Simulation summary

Au3O (space group P-31m) / DFT (PBEsol) / density of states N(E) averaged over approximately E_F ± 0.2 eV 0.266 states/eV per atom
TaZr2Se6 (space group P-3m1) / rVV10 / density of states N(E) averaged over approximately E_F ± 0.2 eV 0.355 states/eV per atom
WRu3Si4 (space group R3) / WC / density of states N(E) averaged over approximately E_F ± 0.2 eV 0.584 states/eV per atom
hexagonal Ti4SiC2As (space group P-6m2, hexagonal) / DFT (PBEsol) / density of states N(E) averaged over approximately E_F ± 0.2 eV 0.450 states/eV per atom / G_Hill 98.24 GPa / modulus of elasticity (Hill average) 249.0 GPa / elastic constant C11 261.9 GPa / elastic constant C12 121.6 GPa / elastic constant C13 135.8 GPa
FeB-type MnB (space group Pnma, orthorhombic), +1% biaxial strain in the (100) plane / DFT (r2SCAN) / density of states N(E) averaged over approximately E_F ± 0.2 eV 0.212 states/eV per atom / spin polarization around the Fermi energy -21.15 % / largest local spin magnetic moment μ_spin 2.232 Bohr magnetons / elastic strain energy 2.821 meV per atom / half-trace of the in-plane stress tensor (compression negative) 5.371 GPa
beta-Sn (space group I41/amd, tetragonal), -0.5% uniaxial strain along [001] / DFT (LDA) / density of states N(E) averaged over approximately E_F ± 0.2 eV 0.488 states/eV per atom / avg. Fermi velocity v_F 12.46 10⁵ m/s / elastic strain energy 0.210 meV per atom / tension-positive uniaxial stress -0.376 GPa
3R-NbSe2 / r2SCAN+D3(BJ) / density of states N(E) averaged over approximately E_F ± 0.2 eV 0.917 states/eV per atom / avg. Fermi velocity v_F 2.353 10⁵ m/s
Ti2ZnAl (space group I4/mmm) / LAK / density of states N(E) averaged over approximately E_F ± 0.2 eV 0.909 states/eV per atom / avg. Fermi velocity v_F 3.192 10⁵ m/s
NiRhAl2 (space group Fm-3m) / HSE12s / density of states N(E) averaged over approximately E_F ± 0.2 eV 0.444 states/eV per atom / avg. Fermi velocity v_F 6.675 10⁵ m/s / elastic constant C11 163.1 GPa / elastic constant C12 208.9 GPa / elastic constant C44 111.9 GPa
tetragonal VW2 (space group I4/mmm, tetragonal), +4.5% shear strain between [001] and [110] / hybrid DFT (HSE06) / density of states N(E) averaged over approximately E_F ± 0.2 eV 0.387 states/eV per atom / avg. Fermi velocity v_F 7.556 10⁵ m/s / elastic strain energy 7.042 meV per atom / shear stress τ 3.335 GPa
tetragonal Pb2Fe2OS2F2 (space group I4/mmm, tetragonal) / BEEF-vdW / density of states N(E) averaged over approximately E_F ± 0.2 eV 0.328 states/eV per atom / spin polarization around the Fermi energy -68.31 % / largest local spin magnetic moment μ_spin 3.440 Bohr magnetons
hexagonal Ru3Ir (space group P63/mmc, hexagonal) / DFT (r2SCAN) / density of states N(E) averaged over approximately E_F ± 0.2 eV 0.841 states/eV per atom